Relaxed structures from a DFT study of N on C's site at the C core of the 90° Shockley partial in SiC (F-43m)

They can include metastable forms and reference structures, such as a clean host or a free molecule. Learned potentials proposed many of the starting structures, and made any amorphous part.

The defect in the dipole's cell (C287NSi288, charge +1), relaxed in r2SCAN:
576
Lattice="15.0888 -15.1411 0.0158 16.9147 15.1411 -0.0209 0 0 12.3218" pbc="T T T"
C 15.714 -12.927 0.015
Si 17.46 -12.282 0.014
C 12.055 -10.417 0.015
Si 13.836 -9.779 0.012
C 8.442 -7.891 0.018
C 13.821 -7.884 0.007
Si 22.678 -4.794 0.007
Si 6.601 -4.704 0.012
C 22.706 -2.928 0.002
C 27.839 -2.902 0.013
C 6.528 -2.808 0.007
Si 2.88 -2.201 0.014
C 2.632 -0.31 0.032
C 14.281 -0.312 -0.003
Si 0.82 0.323 0.008
Si 6.05 0.368 0.023
C 27.27 2.164 0.012
Si 23.542 2.743 0.043
Si 29.048 2.829 0.003
C 18.151 4.732 -0.007
C 23.55 4.669 0.021
C 12.863 4.771 -0.002
Si 25.352 5.319 0.008
Si 14.628 5.383 -0.005
Si 19.949 5.35 -0.003
C 19.966 7.249 -0.001
C 9.338 7.251 -0.011
C 14.634 7.26 0
Si 11.1 7.87 0.011
Si 16.4 7.89 -0.004
Si 21.756 7.879 0.005
C 11.074 9.738 0.035
C 16.364 9.777 -0.004
C 21.733 9.784 -0.003
Si 12.824 10.37 0.003
Si 18.129 10.408 -0.006
C 18.036 12.298 -0.011
Si 14.47 12.915 -0.01
Si 24.436 -2.293 0.108
Si 10.92 0.508 0.119
N 24.557 -0.537 0.268
Si 8.799 0.514 1.179
C 20.033 -10.365 1.529
Si 16.506 -9.77 1.548
C 11.128 -7.89 1.549
C 16.489 -7.885 1.543
C 21.778 -7.875 1.531
Si 12.928 -7.255 1.548
Si 18.258 -7.251 1.539
Si 23.548 -7.279 1.541
C 12.961 -5.353 1.546
C 18.283 -5.371 1.537
C 23.543 -5.427 1.544
C 7.549 -5.304 1.548
Si 20.056 -4.757 1.536
Si 9.364 -4.67 1.51
Si 14.767 -4.73 1.542
C 20.129 -2.875 1.529
C 14.87 -2.836 1.541
C 9.405 -2.735 1.452
Si 21.898 -2.282 1.538
Si 11.327 -2.157 1.524
Si 16.688 -2.205 1.531
C 26.985 -0.462 1.53
C 22.12 -0.393 1.482
C 16.925 -0.318 1.516
Si 13.491 0.337 1.549
Si 18.753 0.308 1.486
Si 30.194 0.313 1.531
C 3.265 2.229 1.536
C 13.64 2.225 1.533
C 18.955 2.196 1.517
C 8.448 2.323 1.466
Si 20.793 2.797 1.52
Si 4.983 2.91 1.516
Si 15.423 2.855 1.531
Si 10.2 2.956 1.522
C 15.492 4.74 1.534
C 20.845 4.703 1.533
C 26.246 4.651 1.545
C 10.218 4.802 1.532
Si 6.698 5.41 1.504
Si 11.987 5.393 1.537
Si 17.273 5.369 1.533
C 22.667 7.242 1.546
C 11.985 7.256 1.546
C 17.289 7.26 1.536
Si 13.747 7.882 1.54
Si 19.071 7.888 1.537
C 13.714 9.757 1.544
C 19.042 9.785 1.536
Si 15.464 10.4 1.537
Si 20.822 10.424 1.536
C 15.375 12.286 1.531
Si 17.116 12.93 1.529
C 16.909 14.822 1.526
C 13.059 -12.934 1.559
Si 14.819 -12.294 1.557
C 14.741 -10.405 1.552
Si 11.133 -9.809 1.557
Si 7.544 -7.242 1.559
Si 25.285 -4.785 1.6
C 3.829 -2.817 1.558
Si 26.989 -2.294 1.576
Si 5.611 -2.153 1.569
C 5.342 -0.262 1.613
C 11.732 -0.296 1.582
Si 3.481 0.346 1.566
C 24.397 2.053 1.615
Si 26.288 2.705 1.562
Si 22.654 5.315 1.56
C 25.245 -2.897 1.662
Si 23.891 0.195 1.734
C 9.087 -0.277 2.908
Si 8.594 -2.113 3.026
C 19.53 -0.338 3.048
Si 21.325 0.264 3.007
Si 7.58 2.957 3.015
C 7.581 4.807 3.04
C 15.721 -12.926 3.098
Si 17.467 -12.282 3.096
C 12.06 -10.414 3.096
C 17.398 -10.401 3.087
Si 13.84 -9.777 3.091
Si 19.15 -9.757 3.079
C 8.441 -7.893 3.096
C 13.824 -7.883 3.087
C 19.131 -7.886 3.078
Si 15.607 -7.254 3.083
Si 20.894 -7.27 3.074
Si 10.235 -7.237 3.085
C 15.641 -5.364 3.08
C 20.9 -5.415 3.075
C 10.254 -5.306 3.072
Si 22.666 -4.841 3.08
Si 12.077 -4.707 3.085
Si 17.426 -4.735 3.077
Si 6.652 -4.648 3.094
C 22.673 -3.018 3.071
C 27.861 -2.907 3.113
C 12.156 -2.804 3.091
C 17.524 -2.848 3.073
C 6.648 -2.674 3.092
Si 2.873 -2.202 3.093
Si 14.016 -2.192 3.083
Si 19.314 -2.225 3.067
C 2.639 -0.309 3.093
C 14.28 -0.306 3.1
C 29.386 -0.329 3.08
Si 0.834 0.324 3.083
Si 16.095 0.327 3.073
Si 27.558 0.298 3.082
Si 10.863 0.357 3.091
C 21.656 2.148 3.08
C 11.012 2.243 3.056
C 16.278 2.214 3.068
C 27.274 2.177 3.093
C 5.827 2.349 3.067
Si 18.083 2.841 3.062
Si 29.053 2.834 3.077
Si 12.788 2.865 3.069
C 12.843 4.743 3.075
C 18.156 4.735 3.07
C 23.551 4.655 3.114
Si 25.354 5.316 3.087
Si 9.343 5.411 3.067
Si 14.617 5.369 3.074
Si 19.955 5.354 3.073
C 14.627 7.25 3.079
C 9.337 7.263 3.073
C 19.976 7.261 3.075
Si 11.103 7.87 3.086
Si 16.396 7.885 3.077
Si 21.771 7.896 3.081
C 11.084 9.731 3.106
C 16.361 9.773 3.077
C 21.763 9.823 3.075
Si 12.833 10.366 3.094
Si 18.126 10.405 3.075
C 18.032 12.296 3.071
Si 14.484 12.917 3.076
Si 24.353 -2.332 3.246
Si 6.004 0.504 3.202
Si 23.541 2.72 3.163
C 23.867 -0.515 3.674
Si 8.118 0.519 4.265
C 22.313 -0.502 4.376
C 13.056 -12.932 4.643
Si 14.82 -12.294 4.639
C 14.741 -10.405 4.633
C 20.032 -10.362 4.628
Si 11.152 -9.78 4.635
Si 16.507 -9.77 4.628
C 11.14 -7.873 4.626
C 16.489 -7.885 4.624
C 21.778 -7.876 4.615
Si 18.258 -7.252 4.618
Si 23.546 -7.276 4.629
Si 7.543 -7.241 4.636
Si 12.934 -7.248 4.625
C 12.967 -5.351 4.62
C 18.284 -5.374 4.617
C 23.543 -5.423 4.633
C 7.549 -5.307 4.633
Si 20.058 -4.764 4.613
Si 9.362 -4.671 4.624
Si 14.77 -4.729 4.62
C 20.132 -2.891 4.607
C 3.814 -2.833 4.627
C 14.875 -2.839 4.618
C 9.399 -2.736 4.621
Si 21.907 -2.326 4.592
Si 26.971 -2.269 4.636
Si 5.582 -2.156 4.63
Si 11.29 -2.158 4.647
Si 16.688 -2.204 4.612
C 26.772 -0.377 4.583
C 16.921 -0.317 4.61
Si 3.427 0.34 4.649
Si 13.434 0.346 4.639
Si 18.726 0.316 4.589
Si 30.209 0.316 4.62
C 3.26 2.23 4.625
C 13.63 2.227 4.613
C 18.942 2.205 4.604
C 8.438 2.324 4.551
Si 20.773 2.817 4.604
Si 26.351 2.81 4.647
Si 4.981 2.914 4.622
Si 10.194 2.914 4.592
Si 15.42 2.852 4.608
C 15.489 4.739 4.614
C 20.838 4.716 4.616
C 26.282 4.712 4.627
C 10.214 4.775 4.602
Si 22.65 5.326 4.637
Si 6.699 5.407 4.591
Si 11.981 5.384 4.615
Si 17.273 5.367 4.611
C 22.666 7.248 4.624
C 11.982 7.25 4.624
C 17.288 7.257 4.616
Si 13.747 7.873 4.622
Si 19.07 7.884 4.616
C 13.718 9.744 4.627
C 19.039 9.779 4.614
Si 15.466 10.396 4.62
Si 20.817 10.415 4.614
C 15.382 12.284 4.618
Si 17.122 12.93 4.615
C 16.929 14.824 4.611
Si 25.299 -4.813 4.67
C 25.281 -2.963 4.717
C 5.187 -0.286 4.681
C 11.569 -0.269 4.688
C 24.568 2.134 4.723
Si 25.007 0.255 4.916
C 7.828 -0.286 5.978
Si 21.503 0.261 6.016
Si 19.329 -2.22 6.137
Si 8.322 -2.148 6.099
C 19.62 -0.338 6.083
Si 16.083 0.326 6.143
Si 27.575 0.265 6.119
C 16.271 2.214 6.149
C 21.687 2.157 6.119
C 5.876 2.257 6.146
C 11.064 2.349 6.148
Si 18.076 2.844 6.143
Si 7.586 2.942 6.103
C 7.579 4.793 6.125
Si 9.344 5.394 6.142
C 9.339 7.246 6.149
C 15.719 -12.925 6.182
Si 17.463 -12.28 6.178
C 12.057 -10.413 6.177
C 17.398 -10.396 6.169
Si 13.838 -9.776 6.174
Si 19.149 -9.739 6.161
C 8.442 -7.884 6.178
C 13.822 -7.881 6.168
C 19.137 -7.868 6.159
Si 15.606 -7.253 6.164
Si 20.905 -7.251 6.155
Si 10.239 -7.244 6.166
C 15.64 -5.362 6.161
C 20.924 -5.38 6.157
C 10.269 -5.329 6.152
Si 22.697 -4.784 6.17
Si 6.601 -4.704 6.172
Si 12.086 -4.717 6.161
Si 17.427 -4.733 6.156
C 22.75 -2.901 6.166
C 27.849 -2.913 6.175
C 6.528 -2.807 6.168
C 12.186 -2.822 6.159
C 17.529 -2.844 6.15
Si 2.883 -2.201 6.178
Si 14.025 -2.197 6.158
C 2.639 -0.311 6.2
C 14.279 -0.311 6.158
C 29.376 -0.337 6.153
Si 0.832 0.324 6.183
Si 6.05 0.368 6.184
C 27.275 2.16 6.181
Si 23.546 2.752 6.207
Si 29.051 2.832 6.168
Si 12.822 2.907 6.152
C 18.151 4.734 6.153
C 23.55 4.677 6.18
C 12.861 4.772 6.157
Si 25.352 5.328 6.166
Si 14.628 5.383 6.156
Si 19.949 5.352 6.156
C 14.634 7.259 6.162
C 19.966 7.25 6.159
Si 11.102 7.86 6.17
Si 16.4 7.889 6.158
Si 21.757 7.878 6.163
C 11.08 9.721 6.195
C 16.365 9.775 6.16
C 21.733 9.784 6.157
Si 12.828 10.36 6.165
Si 18.13 10.406 6.157
C 18.039 12.296 6.156
Si 14.476 12.909 6.156
Si 24.521 -2.322 6.309
Si 10.92 0.507 6.28
C 25.049 -0.502 6.738
Si 8.799 0.514 7.34
C 26.579 -0.492 7.499
C 9.405 -2.734 7.614
C 22.148 -0.382 7.61
Si 18.752 0.311 7.642
C 8.447 2.321 7.627
C 13.058 -12.935 7.722
Si 14.818 -12.294 7.72
C 14.74 -10.405 7.713
C 20.032 -10.366 7.69
Si 11.13 -9.806 7.717
Si 16.506 -9.769 7.709
C 11.128 -7.888 7.71
C 16.489 -7.884 7.704
C 21.774 -7.881 7.693
Si 12.927 -7.255 7.709
Si 23.544 -7.29 7.702
Si 7.544 -7.238 7.72
Si 18.259 -7.249 7.7
C 12.962 -5.352 7.706
C 18.286 -5.369 7.696
C 23.538 -5.446 7.707
C 7.549 -5.302 7.709
Si 20.061 -4.753 7.695
Si 9.364 -4.668 7.671
Si 14.767 -4.73 7.702
C 20.139 -2.87 7.684
C 3.831 -2.818 7.721
C 14.87 -2.836 7.701
Si 21.912 -2.272 7.69
Si 26.96 -2.326 7.718
Si 5.613 -2.154 7.731
Si 11.327 -2.157 7.685
Si 16.688 -2.204 7.689
C 11.731 -0.295 7.744
C 16.924 -0.317 7.675
Si 3.485 0.346 7.731
Si 13.49 0.338 7.71
Si 30.178 0.313 7.697
C 3.266 2.229 7.699
C 13.64 2.226 7.694
C 18.955 2.199 7.676
Si 26.268 2.724 7.717
Si 20.791 2.802 7.678
Si 4.984 2.909 7.677
Si 15.422 2.855 7.692
Si 10.2 2.954 7.684
C 15.491 4.74 7.696
C 20.845 4.706 7.694
C 26.243 4.664 7.702
C 10.217 4.799 7.693
Si 22.653 5.321 7.72
Si 6.696 5.406 7.665
Si 11.987 5.39 7.699
Si 17.274 5.369 7.694
C 22.667 7.246 7.707
C 11.985 7.252 7.71
C 17.29 7.259 7.698
Si 13.746 7.879 7.704
Si 19.071 7.887 7.699
C 13.711 9.755 7.71
C 19.043 9.784 7.699
Si 15.463 10.397 7.701
Si 20.823 10.423 7.697
C 15.373 12.282 7.697
Si 17.113 12.929 7.694
C 16.899 14.821 7.694
Si 25.287 -4.837 7.772
C 5.345 -0.262 7.775
C 24.379 2.104 7.798
C 25.258 -2.998 7.853
Si 23.898 0.231 7.979
C 9.086 -0.277 9.07
Si 21.327 0.263 9.148
C 17.396 -10.402 9.248
Si 19.148 -9.758 9.24
C 13.821 -7.888 9.247
C 19.129 -7.888 9.239
Si 15.604 -7.256 9.244
Si 20.891 -7.273 9.234
Si 10.234 -7.236 9.247
C 15.639 -5.366 9.24
C 20.896 -5.418 9.235
C 10.254 -5.305 9.233
Si 22.661 -4.848 9.237
Si 12.077 -4.707 9.246
Si 17.424 -4.736 9.236
C 22.663 -3.025 9.225
C 17.523 -2.848 9.23
Si 14.016 -2.192 9.244
Si 19.313 -2.225 9.221
Si 8.594 -2.114 9.188
C 19.531 -0.337 9.199
C 29.273 -0.335 9.195
Si 0.829 0.324 9.243
Si 16.096 0.326 9.234
Si 27.388 0.264 9.159
C 11.012 2.243 9.218
C 16.278 2.213 9.229
C 21.651 2.151 9.24
C 27.241 2.161 9.235
C 5.828 2.348 9.229
Si 18.083 2.841 9.223
Si 29.033 2.818 9.231
Si 12.788 2.864 9.231
Si 7.58 2.955 9.177
C 12.843 4.743 9.238
C 18.156 4.734 9.231
C 7.58 4.804 9.201
Si 25.35 5.321 9.248
Si 9.342 5.407 9.229
Si 14.617 5.369 9.236
Si 19.956 5.354 9.235
C 14.627 7.25 9.242
C 9.336 7.257 9.235
C 19.977 7.26 9.237
Si 16.396 7.884 9.239
Si 21.771 7.897 9.244
C 16.361 9.771 9.24
C 21.764 9.823 9.237
Si 18.126 10.404 9.237
C 18.031 12.294 9.232
Si 14.46 12.918 9.229
C 15.721 -12.926 9.258
Si 17.466 -12.283 9.257
C 12.05 -10.424 9.254
Si 13.833 -9.783 9.251
C 8.441 -7.889 9.258
Si 6.652 -4.648 9.255
C 27.837 -2.892 9.273
C 12.157 -2.804 9.252
C 6.648 -2.675 9.254
Si 2.872 -2.203 9.254
C 2.636 -0.31 9.255
C 14.281 -0.306 9.261
Si 10.863 0.357 9.253
Si 23.526 2.748 9.328
C 23.544 4.673 9.282
Si 11.104 7.857 9.256
C 11.083 9.71 9.283
Si 12.821 10.367 9.256
Si 24.341 -2.347 9.385
Si 6.006 0.504 9.364
C 23.824 -0.515 9.788
Si 8.12 0.519 10.428
C 22.287 -0.513 10.522
Si 21.888 -2.338 10.745
Si 18.73 0.313 10.748
Si 30.157 0.312 10.746
C 8.439 2.324 10.713
C 13.042 -12.937 10.793
Si 14.811 -12.299 10.795
C 14.735 -10.41 10.792
C 20.031 -10.364 10.789
Si 11.147 -9.787 10.794
Si 16.502 -9.773 10.788
C 11.137 -7.878 10.786
C 16.485 -7.888 10.785
C 21.775 -7.879 10.775
Si 12.932 -7.251 10.786
Si 18.254 -7.255 10.779
Si 23.543 -7.278 10.789
Si 7.543 -7.242 10.799
C 12.966 -5.353 10.781
C 18.278 -5.378 10.777
C 23.535 -5.426 10.793
C 7.549 -5.308 10.795
Si 20.05 -4.77 10.772
Si 25.287 -4.81 10.833
Si 9.362 -4.671 10.785
Si 14.769 -4.731 10.78
C 20.118 -2.896 10.764
C 3.814 -2.834 10.788
C 14.875 -2.84 10.778
C 9.399 -2.737 10.783
Si 26.941 -2.26 10.807
Si 5.582 -2.156 10.791
Si 11.291 -2.158 10.809
Si 16.688 -2.205 10.772
C 26.697 -0.37 10.758
C 5.187 -0.286 10.841
C 11.569 -0.269 10.849
C 16.924 -0.319 10.77
Si 3.427 0.34 10.807
Si 13.435 0.346 10.8
C 3.259 2.229 10.785
C 13.63 2.226 10.775
C 18.942 2.202 10.766
Si 20.772 2.812 10.768
Si 26.334 2.797 10.803
Si 4.98 2.913 10.783
Si 10.195 2.913 10.754
Si 15.421 2.851 10.77
C 15.49 4.738 10.775
C 20.838 4.714 10.78
C 26.275 4.702 10.785
C 10.214 4.775 10.765
Si 22.646 5.331 10.803
Si 6.698 5.406 10.752
Si 11.982 5.382 10.78
Si 17.274 5.366 10.773
C 11.983 7.247 10.793
C 17.289 7.256 10.777
C 22.664 7.251 10.789
Si 13.746 7.876 10.784
Si 19.07 7.883 10.778
C 13.713 9.75 10.788
C 19.039 9.778 10.775
Si 15.462 10.399 10.778
Si 20.817 10.415 10.776
C 15.371 12.289 10.771
Si 17.112 12.931 10.769
C 16.898 14.824 10.754
C 25.249 -2.949 10.882
C 24.548 2.121 10.885
Si 24.906 0.232 11.043
C 7.827 -0.287 12.14
C 19.617 -0.343 12.246
Si 21.499 0.246 12.185
C 17.396 -10.398 12.329
Si 19.146 -9.742 12.322
C 19.133 -7.873 12.32
Si 15.604 -7.255 12.326
Si 20.899 -7.256 12.316
Si 10.239 -7.247 12.327
C 15.638 -5.364 12.323
C 20.912 -5.39 12.318
C 10.268 -5.332 12.313
Si 12.086 -4.719 12.322
Si 17.425 -4.735 12.318
C 12.186 -2.823 12.32
C 17.526 -2.846 12.312
Si 14.026 -2.198 12.319
Si 19.324 -2.224 12.299
Si 8.321 -2.148 12.26
C 29.373 -0.333 12.3
Si 16.086 0.325 12.304
Si 27.557 0.28 12.284
C 21.687 2.147 12.283
C 16.272 2.212 12.311
C 5.876 2.258 12.307
C 11.064 2.349 12.31
Si 18.077 2.842 12.306
Si 7.586 2.943 12.264
Si 12.822 2.907 12.314
C 7.579 4.795 12.286
Si 9.344 5.398 12.303
